Simulation summary

Calculations on polar orthorhombic (Pca2_1) ZrO2, Ge on 6.25% of cation sites, dopants filling adjacent cation planes in turn, planes normal to the polar phase's c axis (fully relaxed (zero stress), Zr30Ge2O64 supercell, single ferroelectric domain, Voigt axes 1 ∥ long lattice vector and 3 ∥ P counted from fluorite) with GGA-PBEsol (remark: not checked against measurements) yield an elastic constant C44 of 70 GPa, an elastic constant C55 of 61 GPa and an elastic constant C66 of 99 GPa.